According to DFT-r2SCAN, tetragonal BFeNY in P4/nmm, no. 129 has a states at the Fermi level per eV per atom of its element (Y 4d) of 0.30, a states at the Fermi level per eV per atom of its element (Fe 3d) of 0.63, a states at the Fermi level per eV per atom of its element (B 2p) of 0.38 and a states at the Fermi level per eV per atom of its element (N 2p) of 0.18.
According to DFT-r2SCAN, orthorhombic La2Pd2Pt in Immm, no. 71 has a states at the Fermi level per eV per atom of its element (La 5d) of 0.70, a states at the Fermi level per eV per atom of its element (La 4f) of 0.069, a states at the Fermi level per eV per atom of its element (Pd 4d) of 0.12 and a states at the Fermi level per eV per atom of its element (Pt 5d) of 0.15.
At the r²SCAN+rVV10 level, ScZrSb2 in I41/amd shows a states at the Fermi level per eV per atom of its element (Sc 3d) of 0.46, a states at the Fermi level per eV per atom of its element (Zr 4d) of 1.12, a states at the Fermi level per eV per atom of its element (Sb 5s) of 0.006 and a states at the Fermi level per eV per atom of its element (Sb 5p) of 0.11.
According to DFT-r2SCAN, Ti6Ta2Mo in P-3 has a states at the Fermi level per eV per atom of its element (Ti 3d) of 1.08, a states at the Fermi level per eV per atom of its element (Ta 5d) of 0.46 and a states at the Fermi level per eV per atom of its element (Mo 4d) of 0.26.